Simulation summary

kappa-gallium oxide | r2SCAN meta-GGA | minimum principal strain per unit electric field along the polar axis: -3.6 pC/N | highest piezoelectric coupling k² for thickness-shear vibration: 7.4 % | maximum effective transverse piezoelectric coefficient e31,f: 0.85 C m⁻² | highest thin-film figure of merit for energy harvesting (e31,f²/ε): 4.5 GPa
wurtzite lithium fluoride (space group P6₃mc) | DFT (PBEsol) | minimum principal strain per unit electric field along the polar axis: -13.2 pC/N | highest piezoelectric coupling k² for thickness-shear vibration: 32.2 % | maximum effective transverse piezoelectric coefficient e31,f: 1.00 C m⁻² | highest thin-film figure of merit for energy harvesting (e31,f²/ε): 17.0 GPa
CaGeP₂Se₆ (space group P2₁) | r2SCAN meta-GGA | minimum principal strain per unit electric field along the polar axis: -3.0 pC/N | highest piezoelectric coupling k² for thickness-shear vibration: 1.4 % | maximum effective transverse piezoelectric coefficient e31,f: 0.15 C m⁻² | highest thin-film figure of merit for energy harvesting (e31,f²/ε): 0.2 GPa
(H₃O)LiSO₄ (space group R3) | DFT (PBEsol) | minimum principal strain per unit electric field along the polar axis: 0.1 pC/N | highest piezoelectric coupling k² for thickness-shear vibration: 2.9 % | maximum effective transverse piezoelectric coefficient e31,f: 0.16 C m⁻² | highest thin-film figure of merit for energy harvesting (e31,f²/ε): 0.6 GPa
SrAcAlO₄ (space group I4mm) | DFT (PBEsol) | minimum principal strain per unit electric field along the polar axis: -5.3 pC/N | highest piezoelectric coupling k² for thickness-shear vibration: 6.9 % | maximum effective transverse piezoelectric coefficient e31,f: 1.19 C m⁻² | highest thin-film figure of merit for energy harvesting (e31,f²/ε): 8.4 GPa
lithium tetrahydroberyllate (Li₂BeH₄) (space group Pna2₁) | DFT (PBEsol) | minimum principal strain per unit electric field along the polar axis: -13.6 pC/N | highest piezoelectric coupling k² for thickness-shear vibration: 21.7 % | maximum effective transverse piezoelectric coefficient e31,f: 0.64 C m⁻² | highest thin-film figure of merit for energy harvesting (e31,f²/ε): 4.5 GPa
LiTaO₂ (space group R3m) | DFT (PBEsol) | minimum principal strain per unit electric field along the polar axis: -0.4 pC/N | highest piezoelectric coupling k² for thickness-shear vibration: 13.8 % | maximum effective transverse piezoelectric coefficient e31,f: 1.36 C m⁻² | highest thin-film figure of merit for energy harvesting (e31,f²/ε): 12.4 GPa
Na₂Sr₂Ti₄VSi₂O₁₆(PO₄) (space group C2) | r2SCAN meta-GGA | minimum principal strain per unit electric field along the polar axis: -1.7 pC/N | highest piezoelectric coupling k² for thickness-shear vibration: 8.7 %
Bi2WO6 (space group Pca21) | r2SCAN meta-GGA | minimum principal strain per unit electric field along the polar axis: -3.0 pC/N | highest piezoelectric coupling k² for thickness-shear vibration: 42.8 % | maximum effective transverse piezoelectric coefficient e31,f: 2.44 C m⁻² | highest thin-film figure of merit for energy harvesting (e31,f²/ε): 15.0 GPa